DFT results

interstitial O at the Σ5 (310)[001] symmetric tilt grain boundary in fcc Cu, one O atom per 0.20 nm² of boundary, pulled along its normal at 0 K with the lateral lattice held, 40-site bicrystal 3.6 Å across at its narrowest with boundaries 12 Å apart, strain counted from the clean bicrystal's length, tension positive / r2SCAN / normal stress (at 0% strain): -7.2 GPa / normal stress (at 3% strain): -0.9 GPa / normal stress (at 6% strain): 4.3 GPa / normal stress (at 9% strain): 8.4 GPa / normal stress (at 12% strain): 10.6 GPa